1. CuBa in R-3m, No. 166, (11-20) facet, 4.4 Å thick layer: rev-vdW-DF2 electronic DOS in a window of about ±0.2 eV centered on the Fermi energy 0.558 states/eV per atom
2. Fe3Ga, (10-10) film, about 13 Å thick, with Co for the outermost Fe: HSEsol electronic DOS in a window of about ±0.2 eV centered on the Fermi energy 0.355 states/eV per atom, spin polarisation near the Fermi level -30.44 %, highest spin moment of any atom 2.968 μ_B
3. PtY₃Mg₃Si₂ in P-62m, No. 189: HISS+SOC electronic DOS in a window of about ±0.2 eV centered on the Fermi energy 0.203 states/eV per atom
4. Rh2Ga5 in C2/c, (001) surface, 10.7 Å film: BEEF-vdW electronic DOS in a window of about ±0.2 eV centered on the Fermi energy 0.307 states/eV per atom
5. BiSnAu₂In in C2/m, No. 12: HSE06 hybrid DFT electronic DOS in a window of about ±0.2 eV centered on the Fermi energy 0.364 states/eV per atom
6. Al₅Pd₄Co in P4/mmm, No. 123, (110) facet, 4.2 Å thick layer: r2SCAN meta-GGA electronic DOS in a window of about ±0.2 eV centered on the Fermi energy 0.438 states/eV per atom, spin polarisation near the Fermi level -4.61 %, highest spin moment of any atom 1.661 μ_B
7. MoTaS₄ in Pmma, No. 51, two-dimensional structure, 3-layer-thick film: vdW-DF3-opt2 electronic DOS in a window of about ±0.2 eV centered on the Fermi energy 0.476 states/eV per atom
8. YPdAl in Pnma, (001) surface, 3.8 Å film: MS1 electronic DOS in a window of about ±0.2 eV centered on the Fermi energy 0.773 states/eV per atom